Simulation summary

- Pt₈Ti in I4/mmm, under uniaxial strain of +1% in the [001] direction, other dimensions fixed: r2SCAN density of states N(E) averaged over approximately EF ± 0.2 eV 0.905 states/eV per atom, ΔE vs. the undeformed cell 1.573 meV per atom, σ (uniaxial, tension positive) 3.353 GPa
- Pt₃Se₂ in R32: HSE06 density of states N(E) averaged over approximately EF ± 0.2 eV 0.339 states/eV per atom, isotropic shear modulus μ (Hill approximation) 31.90 GPa, isotropic Young's modulus in the Voigt–Reuss–Hill (VRH) scheme 88.41 GPa, elastic constant C11 185.3 GPa, elastic constant C12 117.7 GPa, elastic constant C13 81.78 GPa